DFT results

1. Cu1 Dy3 S7 Si1 (P63): r2SCAN (remark: without LO-TO splitting) top zone-centre optical mode 561 cm⁻¹
2. CuN$_{2}$F$_{2}$ (No. 12): r2SCAN+rVV10 (remark: without LO-TO splitting) top zone-centre optical mode 2414 cm⁻¹